First-principles data

FePd2Au (P4/mmm) / r2SCAN meta-GGA (remark: doubtful: it relaxed to a cell whose proportions differ from the given one's by over 8%) / speed of sound (longitudinal, polycrystalline): 4.236 km s⁻¹ / speed of sound (shear waves, polycrystal): 1.893 km s⁻¹ / Debye temperature from elastic constants: 257.2 K
cubic CoPTe (P213) / PET-OMat-S (machine-learned potential) / speed of sound (longitudinal, polycrystalline): 5.689 km s⁻¹ / speed of sound (shear waves, polycrystal): 3.393 km s⁻¹ / Debye temperature from elastic constants: 437.9 K
orthorhombic Fe3PtPd2 (Pmmm) / GGA-PBEsol / speed of sound (longitudinal, polycrystalline): 5.270 km s⁻¹ / speed of sound (shear waves, polycrystal): 2.827 km s⁻¹ / Debye temperature from elastic constants: 396.9 K
monoclinic Fe5O8 (C2/m) / GGA-PBEsol / speed of sound (longitudinal, polycrystalline): 7.131 km s⁻¹ / speed of sound (shear waves, polycrystal): 3.398 km s⁻¹ / Debye temperature from elastic constants: 538.7 K
monoclinic ZrTiAg8 (C2/m) / HSE06 hybrid DFT / speed of sound (longitudinal, polycrystalline): 3.908 km s⁻¹ / speed of sound (shear waves, polycrystal): 1.865 km s⁻¹ / Debye temperature from elastic constants: 239.0 K
tetragonal MgCd3Sc6Ag2 (I4mm) / GGA-PBEsol / speed of sound (longitudinal, polycrystalline): 4.675 km s⁻¹ / speed of sound (shear waves, polycrystal): 2.536 km s⁻¹ / Debye temperature from elastic constants: 306.8 K
hexagonal Ti3PdPt2In3 (P-6) / r2SCAN meta-GGA / speed of sound (longitudinal, polycrystalline): 4.562 km s⁻¹ / speed of sound (shear waves, polycrystal): 2.308 km s⁻¹ / Debye temperature from elastic constants: 296.2 K
orthorhombic MnFe2Ni3 (Amm2) / GGA-PBEsol / speed of sound (longitudinal, polycrystalline): 5.147 km s⁻¹ / speed of sound (shear waves, polycrystal): 2.912 km s⁻¹ / Debye temperature from elastic constants: 435.5 K
monoclinic V2RuIrRh8 (C2/m) / GGA-PBEsol / speed of sound (longitudinal, polycrystalline): 6.461 km s⁻¹ / speed of sound (shear waves, polycrystal): 3.707 km s⁻¹ / Debye temperature from elastic constants: 516.5 K
orthorhombic Nb2TiVO8 (Cmmm) / GGA-PBEsol / speed of sound (longitudinal, polycrystalline): 8.286 km s⁻¹ / speed of sound (shear waves, polycrystal): 4.328 km s⁻¹ / Debye temperature from elastic constants: 650.1 K
tetragonal Pd4CuNiIn6 (I4/mmm) / GGA-PBEsol / speed of sound (longitudinal, polycrystalline): 4.137 km s⁻¹ / speed of sound (shear waves, polycrystal): 1.811 km s⁻¹ / Debye temperature from elastic constants: 238.6 K
cubic Hf3UN4 (Pm-3m) / r2SCAN meta-GGA / speed of sound (longitudinal, polycrystalline): 5.919 km s⁻¹ / speed of sound (shear waves, polycrystal): 3.433 km s⁻¹ / Debye temperature from elastic constants: 492.1 K
cubic Rb2CdNiF6 (Fm-3m) / MACE-MPA-0 (machine-learned potential) (remark: not the ground state) / speed of sound (longitudinal, polycrystalline): 4.534 km s⁻¹ / speed of sound (shear waves, polycrystal): 2.568 km s⁻¹ / Debye temperature from elastic constants: 335.7 K
cubic ZrTiFe4Zn40 (F-43m) / GGA-PBEsol / speed of sound (longitudinal, polycrystalline): 5.111 km s⁻¹ / speed of sound (shear waves, polycrystal): 2.901 km s⁻¹ / Debye temperature from elastic constants: 400.7 K
LiTaIrAl (F-43m) / PET-MAD-S 1.6 (machine-learned potential) / speed of sound (longitudinal, polycrystalline): 5.134 km s⁻¹ / speed of sound (shear waves, polycrystal): 2.816 km s⁻¹ / Debye temperature from elastic constants: 384.1 K
cubic FrK2As (Fm-3m) / PET-MAD-S 1.6 (machine-learned potential) / speed of sound (longitudinal, polycrystalline): 2.807 km s⁻¹ / speed of sound (shear waves, polycrystal): 1.414 km s⁻¹ / Debye temperature from elastic constants: 142.3 K
triclinic Ga2Al2S2Te3Se (P1) / GGA-PBEsol / speed of sound (longitudinal, polycrystalline): 3.397 km s⁻¹ / speed of sound (shear waves, polycrystal): 2.017 km s⁻¹ / Debye temperature from elastic constants: 221.4 K
CoPtNi4 (Cmmm) / r2SCAN meta-GGA / speed of sound (longitudinal, polycrystalline): 5.493 km s⁻¹ / speed of sound (shear waves, polycrystal): 2.945 km s⁻¹ / Debye temperature from elastic constants: 433.7 K
orthorhombic In2AlGa2P3S3 (Pmm2) / GGA-PBEsol / speed of sound (longitudinal, polycrystalline): 4.516 km s⁻¹ / speed of sound (shear waves, polycrystal): 2.476 km s⁻¹ / Debye temperature from elastic constants: 289.5 K
cubic GaSe (gallium selenide) (Fm-3m) / MACE-MPA-0 (machine-learned potential) / speed of sound (longitudinal, polycrystalline): 4.074 km s⁻¹ / speed of sound (shear waves, polycrystal): 2.229 km s⁻¹ / Debye temperature from elastic constants: 265.1 K; vs observed: GaSe (hexagonal, P63/mmc): Debye temperature = 190 K (at 0 K)
Fe6CoPd5 (Immm) / GGA-PBEsol / speed of sound (longitudinal, polycrystalline): 5.583 km s⁻¹ / speed of sound (shear waves, polycrystal): 2.913 km s⁻¹ / Debye temperature from elastic constants: 414.6 K
tetragonal MnFeGa (I4mm) / GGA-PBEsol / speed of sound (longitudinal, polycrystalline): 6.395 km s⁻¹ / speed of sound (shear waves, polycrystal): 3.696 km s⁻¹ / Debye temperature from elastic constants: 544.6 K
TaRh3 (R-3m) / MACE-MPA-0 (machine-learned potential) / speed of sound (longitudinal, polycrystalline): 5.951 km s⁻¹ / speed of sound (shear waves, polycrystal): 3.324 km s⁻¹ / Debye temperature from elastic constants: 448.0 K
cubic MgAuIn (F-43m) / MACE-MPA-0 (machine-learned potential) / speed of sound (longitudinal, polycrystalline): 3.091 km s⁻¹ / speed of sound (shear waves, polycrystal): 1.493 km s⁻¹ / Debye temperature from elastic constants: 174.7 K
Cu4ICl3 (P-43m) / DFT-LDA / speed of sound (longitudinal, polycrystalline): 3.912 km s⁻¹ / speed of sound (shear waves, polycrystal): 1.479 km s⁻¹ / Debye temperature from elastic constants: 184.2 K
cubic NbMnFeAl (F-43m) / SevenNet-0 (machine-learned potential) / speed of sound (longitudinal, polycrystalline): 6.588 km s⁻¹ / speed of sound (shear waves, polycrystal): 3.250 km s⁻¹ / Debye temperature from elastic constants: 457.8 K
monoclinic Na4NiPtSe4 (Cm) / GGA-PBEsol / speed of sound (longitudinal, polycrystalline): 3.305 km s⁻¹ / speed of sound (shear waves, polycrystal): 1.680 km s⁻¹ / Debye temperature from elastic constants: 201.1 K
orthorhombic Hf10Zn4AlGa (Cmmm) / GGA-PBEsol (remark: doubtful: it relaxed to a cell whose proportions differ from the given one's by over 8%) / speed of sound (longitudinal, polycrystalline): 3.917 km s⁻¹ / speed of sound (shear waves, polycrystal): 2.055 km s⁻¹ / Debye temperature from elastic constants: 259.0 K
monoclinic K4CuAgSbBi (Cm) / GGA-PBEsol / speed of sound (longitudinal, polycrystalline): 2.704 km s⁻¹ / speed of sound (shear waves, polycrystal): 1.463 km s⁻¹ / Debye temperature from elastic constants: 151.7 K
tetragonal CoPtNi2 (I-4m2) / GGA-PBEsol / speed of sound (longitudinal, polycrystalline): 5.422 km s⁻¹ / speed of sound (shear waves, polycrystal): 2.886 km s⁻¹ / Debye temperature from elastic constants: 423.2 K
tetragonal SrAgAl5Ga (P4mm) / GGA-PBEsol / speed of sound (longitudinal, polycrystalline): 5.177 km s⁻¹ / speed of sound (shear waves, polycrystal): 2.795 km s⁻¹ / Debye temperature from elastic constants: 342.4 K
monoclinic Ga2AlAs3 (C2) / GGA-PBEsol / speed of sound (longitudinal, polycrystalline): 5.146 km s⁻¹ / speed of sound (shear waves, polycrystal): 2.963 km s⁻¹ / Debye temperature from elastic constants: 345.9 K